1. dolomite CaMgC₂O₆, -0.8% [11-20] uniaxial strain: r2SCAN meta-GGA (remark: doubtful) hole mass (harmonic mean over directions) 3.932 m_e
2. La₄SeS₃O₄ in Cm, P = 2 GPa: PBEsol+D3 (remark: doubtful) hole mass (harmonic mean over directions) 0.853 m_e
3. C18H10Cl2O2Se2 in P-1: HSE06+D3 (remark: doubtful) hole mass (harmonic mean over directions) 5.643 m_e
4. Hf₂PtS₂Se₄ in Cm, +2% [001] uniaxial strain: r2SCAN+D3(BJ) (remark: doubtful) hole mass (harmonic mean over directions) 0.422 m_e
5. HfW₂Se₈ in P-3m1: r2SCAN+D3(BJ) hole mass (harmonic mean over directions) 0.561 m_e
6. Ga₅AlP₃As₃ in P3m1: r2SCAN meta-GGA hole mass (harmonic mean over directions) 0.213 m_e
7. Sn₂S₃Se in P3m1, (0001) biaxial strain, ε = +1%: r2SCAN+D3(BJ) hole mass (harmonic mean over directions) 0.545 m_e, energy relative to the unstrained cell 2.094 meV/atom, mean in-plane stress, positive in tension 1.463 GPa
8. AgC₂N₃ in Pnma, P = 2 GPa: r2SCAN meta-GGA (remark: doubtful) hole mass (harmonic mean over directions) 1.524 m_e
9. ZnCdSe₄ in P2₁/c: DFT (PBEsol) hole mass (harmonic mean over directions) 0.359 m_e
10. WMoO₆ in R3m, (0001) biaxial strain, ε = -1.5%: mTASK hole mass (harmonic mean over directions) 1.594 m_e
11. PbCd4Se5 in Imm2, -1.5% uniaxial strain along [001]: DFT (PBEsol) hole mass (harmonic mean over directions) 2.705 m_e, energy relative to the unstrained cell 0.378 meV/atom, uniaxial stress, positive in tension -0.230 GPa
12. NaAg₂PS₄ in I-42m: DFT (PBEsol) hole mass (harmonic mean over directions) 0.678 m_e
13. AgLuTe2 in R-3m: WC hole mass (harmonic mean over directions) 0.213 m_e
14. Cu3ClI2 in Imm2: PBEsol+D3(BJ) hole mass (harmonic mean over directions) 0.551 m_e, shear modulus (Hill average) 11.73 GPa, Young's modulus (Hill average) 32.80 GPa, Poisson's ratio (Hill average) 0.398, longitudinal speed of sound in a polycrystal 3.494 km/s
15. Ti₄N₂O₅ in I4cm, fixed Zr₄N₂O₅ cell: r2SCAN meta-GGA hole mass (harmonic mean over directions) 1.733 m_e
16. C₁₀H₇F₂N₃O in P-1, P = 1.5 GPa: HSE06+D3 (remark: doubtful) hole mass (harmonic mean over directions) 1.952 m_e
17. KBrF₂ in R-3m: DFT (PBEsol) hole mass (harmonic mean over directions) 2.161 m_e, elastic constant C11 23.68 GPa, elastic constant C12 12.24 GPa, elastic constant C13 15.93 GPa, elastic constant C33 33.94 GPa
18. K₄Cu₂AsSb in Amm2, -1% [100] uniaxial strain: revTPSS hole mass (harmonic mean over directions) 1.512 m_e
19. Sc₂GeO₅ in C2/c: HSE06 hybrid DFT (remark: doubtful) hole mass (harmonic mean over directions) 2.724 m_e
20. C₄Br₄S₃ in P-1, P = 1 GPa: r2SCAN+D3(BJ) (remark: doubtful: two programs disagree under rVV10) hole mass (harmonic mean over directions) 2.633 m_e
21. W₂Mo₂Se₃Te₅ in P3m1: r2SCAN+rVV10 (remark: doubtful: two programs disagree under rev-vdW-DF2) hole mass (harmonic mean over directions) 1.773 m_e
22. Pb₅HgSeTe₅ in P3m1: DFT (PBEsol) hole mass (harmonic mean over directions) 0.417 m_e
23. Sr₆TeS₄Se in C2/m, P = 2 GPa: DFT (PBEsol) hole mass (harmonic mean over directions) 0.468 m_e
24. CS₂ in Cmce: rVV10 (remark: doubtful) hole mass (harmonic mean over directions) 1.030 m_e
25. Mg₂Zn₃O₅ in Imm2, -4.5% equibiaxial strain in (001), other strain components zero: r2SCAN meta-GGA (remark: doubtful) hole mass (harmonic mean over directions) 0.971 m_e
26. Cd3MgS2Te2 in Pmm2, +1.6% biaxial strain in the (100) plane: MN15-L (remark: doubtful) hole mass (harmonic mean over directions) 0.373 m_e
27. CdGe₂Br₆ in C2/m, fixed PbGe₂Br₆ cell: rev-vdW-DF2 hole mass (harmonic mean over directions) 1.203 m_e, median energy of the optical transitions 4.864 eV
28. NaHgSe in C2/m, +2% [001] uniaxial strain: TASK hole mass (harmonic mean over directions) 0.629 m_e
29. wolframite InTaO₄, (010) biaxial strain, ε = +1%: r2SCAN meta-GGA hole mass (harmonic mean over directions) 1.998 m_e, median energy of the optical transitions 8.171 eV, energy relative to the unstrained cell 2.106 meV/atom, mean in-plane stress, positive in tension 3.024 GPa
30. Sn₂HfF₈ in C2/m: DFT-LDA hole mass (harmonic mean over directions) 1.060 m_e
31. TaVO₅ in Pmc2₁: DFT (PBEsol) (remark: doubtful) hole mass (harmonic mean over directions) 6.266 m_e
32. C₃H₆WN₂O₆ in P2₁/m: r2SCAN+rVV10 hole mass (harmonic mean over directions) 6.569 m_e